Simulation summary

Bi2S2Te (space group R3m) by GLLB-SC -> average electron effective mass 0.23 m0
Sc₂IrAl (space group #225), Hf on the Sc site, 1 in 16 by TPSS (remark: doubtful: it includes the strain energy of another functional's geometry) -> substitution energy 0.3 eV
VRh₂Ga (space group #139) by MACE-MPA-0 (machine-learned potential) -> C44 82.88 GPa, ν_H 0.323, polycrystalline longitudinal sound velocity 5.569 km s⁻¹, polycrystalline shear wave velocity 2.846 km s⁻¹, elastic-constant Debye temperature T_D 395.6 K
La₃Co (space group #62) by HSE (remark: doubtful: it includes the strain energy of another functional's geometry) -> formation energy 0.1 eV per atom
YScIn₂N₄(010) surface (space group #11), 8.3 Å film by SOGGA -> ionization potential (IP) 3.9 eV
Nb₂Co₇(001) surface (space group #12), 5.8 Å film by HSE -> near-Fermi-level density of states (DOS, window half-width ≈ 0.2 eV) 0.513 states/eV per atom, spin polarisation in the vicinity of the Fermi level 11.59 %, maximum site-projected spin moment 2.132 μB
ordered W₀.₅Mo₀.₅Ge(112̄0) surface (space group #187), 7.9 Å film by r2SCAN+SOC (remark: doubtful) -> workfunction 4.5 eV
HfVAu₄(101) surface (space group #123), 12.8 Å film by r²SCAN -> net magnetic moment μ 0.4 Bohr magnetons per atom
Cu5SbAs2Se8 (space group P1), middle pair by DFT-LDA (remark: doubtful: it includes the strain energy of another functional's geometry) -> pair interaction energy E_int (negative values indicate attraction) -0.849 eV
SrV₂O₆(110) surface (space group #12), 13.4 Å film by r²SCAN (remark: doubtful: the cells may differ in a second way, such as a distortion that only some of them made, so their differences needn't come from the stated change) -> surface energy σ 0.6 J/m²
Pd9CuBi2 (space group P4/mmm), Ni substituting for Pd (site 4 of 4), 1 in 18 by HSE -> near-Fermi-level density of states (DOS, window half-width ≈ 0.4 eV) 0.342 states/eV per atom, spin polarisation in the vicinity of the Fermi level -2.35 %, total magnetic moment per cell 1.081 μB, maximum site-projected spin moment 0.968 μB
Ni₃CuAl₆ (space group #156), Au on the Cu site, 1 in 4 by HSE -> near-Fermi-level density of states (DOS, window half-width ≈ 0.4 eV) 0.179 states/eV per atom
ordered Sn₀.₅Ge₀.₄₃₇₅Si₀.₀₆₂₅ (space group #156) by vdW-DF3-opt2 (remark: doubtful) -> near-Fermi-level density of states (DOS, window half-width ≈ 0.4 eV) 0.162 states/eV per atom
TaVGe (space group #62), Zr on the vanadium site, 12.5% Zr by r2SCAN+SOC -> near-Fermi-level density of states (DOS, window half-width ≈ 0.4 eV) 0.396 states/eV per atom
HfSn3O8 (space group Immm), neutral Sn vacancy (site 2 of 2), 24-atom cell by r²SCAN -> total magnetic moment per cell 4 μB, maximum site-projected spin moment 0.922 μB
HfSb₂ (space group #129), Ta on the Hf site, 1 in 8 by HSE -> near-Fermi-level density of states (DOS, window half-width ≈ 0.4 eV) 0.277 states/eV per atom